{"compound": "corundum-type Ga₂O₃", "system": "manganese atom occupying a gallium lattice site", "method": "DD-RSH-CAM", "remark": "the carriers may be the host's own; a charge may not be stable; this method missed its lab check", "max. stable charge state q [e]": 4}